DFT results

Crystal	Space group	Case	Functional	Result
(101̄0) ScAl₂N₃ surface	P3̄m1	9.1 Å slab	DFT (PBE)	average nearest-neighbour interatomic distance 1.974 Å; slab thickness between the outermost nuclei 7.503 Å; smallest interatomic separation 1.918 Å
(001) Ni₃Sn₂Bi₂ surface	C2/m	15.6 Å slab	DFT (PBEsol)	work function φ 4.23 eV